First-principles data

We ran HSE06 hybrid DFT on TlFeO2 (R32) and found that its heat of formation is -1.33 eV/atom.

When Na2WTcO6 (P2_1/c) is calculated with r²SCAN+U, the heat of formation is -2.10 eV/atom.

We ran r²SCAN+U on KYb2NiO5 (P2_1) and found that its heat of formation is -2.45 eV/atom.

When pyrite-type RuS2 (Pa-3) is calculated with DFT (PBE), the heat of formation is -0.56 eV/atom. Experiment gives it a formation enthalpy of -47 kcal/mol, or -0.679 eV/atom (298 K).

When U3B2N2 (P-6m2) is calculated with r2SCAN meta-GGA, the heat of formation is -1.03 eV/atom.

When chalcopyrite ZnGeAs2 (I-42d) is calculated with r²SCAN+rVV10, the heat of formation is -0.22 eV/atom. Experimentally, it has a formation enthalpy of -73.2 kJ/mol.

We ran DFT (PBE) on CsBaNbSe4 (P2_1/m) and found that its heat of formation is -1.35 eV/atom.

We ran DFT (PBE) on LuZrNS (R3m) and found that its heat of formation is -1.75 eV/atom.

We ran r²SCAN+U on CoPdF4 (P2_1/c) and found that its heat of formation is -1.88 eV/atom.

We ran r²SCAN+rVV10 on ZnNi2F6 (P-31m) and found that its heat of formation is -2.37 eV/atom.

We ran r2SCAN meta-GGA on Li7Zn6Pb3 (P-43m) and found that its heat of formation is -0.20 eV/atom.

We ran r²SCAN+rVV10 on Hg2CdSe3 (Imm2) and found that its heat of formation is -0.39 eV/atom.

We ran r2SCAN meta-GGA on RbBa2Ta3O10 (P4/mmm) and found that its heat of formation is -3.16 eV/atom.

We ran r2SCAN meta-GGA on TlF (Fm-3m) and found that its heat of formation is -1.82 eV/atom. In experiments on TlF (Fm-3m), the formation enthalpy is -326 kJ/mol (NaCl type).

We ran r²SCAN+rVV10 on Ba2AuSbO3 (I4mm) and found that its heat of formation is -1.86 eV/atom.

When MgPdAg (P-3m1) is calculated with r2SCAN meta-GGA, the heat of formation is -0.40 eV/atom.

When RbLiTeO3 (R3) is calculated with DFT (PBE), the heat of formation is -1.52 eV/atom.

We ran r2SCAN meta-GGA on RbFeBr2F (I4/mmm) and found that its heat of formation is -1.69 eV/atom.

We ran DFT (PBE) on DyCo2B2 (I4/mmm) and found that its heat of formation is -0.57 eV/atom.

When CsAg2AuTe2 (C2/c) is calculated with r2SCAN meta-GGA, the heat of formation is -0.46 eV/atom.

We ran r2SCAN meta-GGA on CsCl-type YbAg and found that its heat of formation is -0.34 eV/atom.

When Li3Ta3Se4S2 (R3m) is calculated with r2SCAN meta-GGA, the heat of formation is -1.23 eV/atom.

We ran HSE06 hybrid DFT on SrGe2 (P-3m1) and found that its heat of formation is -0.51 eV/atom.

When HfCl2 (R3m) is calculated with r²SCAN+rVV10, the heat of formation is -1.87 eV/atom.

We ran r2SCAN meta-GGA on Mn3RuH (Cmcm) and found that its heat of formation is -0.09 eV/atom.

When KPtTaTe3 (Cmcm) is calculated with r2SCAN meta-GGA, the heat of formation is -0.53 eV/atom.

When rock salt MnO (Fm-3m) is calculated with HSE06 hybrid DFT, the heat of formation is -1.89 eV/atom. When it is measured, the formation enthalpy is -385.1 kJ/mol, or -1.996 eV/atom (cubic, 298 K).

We ran DFT (PBE) on HfTa2V6 (Imma) and found that its heat of formation is -0.06 eV/atom.

When MnF3 (Imma) is calculated with r²SCAN+U, the heat of formation is -2.75 eV/atom. As measured, MnF3 (C2/c) has a formation enthalpy of -256 kcal/mol (298 K, mass spectrometry and calorimetry).

We ran r2SCAN meta-GGA on La2Rh2PbSn3 (Amm2) and found that its heat of formation is -0.74 eV/atom.

When LiTa(BO3)2 (R-3) is calculated with HSE06 hybrid DFT, the heat of formation is -2.61 eV/atom.

We ran r2SCAN meta-GGA on PbPt2O6 (Pmn2_1) and found that its heat of formation is -0.70 eV/atom.